Computed values

## w-aluminium nitride, complex formed by Ti substituting for Al and Ca substituting for Al, charge -1, spin 1/2, about Cs symmetry, nucleus: Al with 4 N at 1.83 to 1.90 Å, 3.1 Å from the atom with the most spin, mean of 2 alike
DD-PBE0 on HSE06 geometries results
remark: the isotropic part lacks core polarization
isotropic ²⁷Al hyperfine coupling a: 15.7 MHz
axial ²⁷Al hyperfine coupling b (A∥ = a + 2b): 0.89 MHz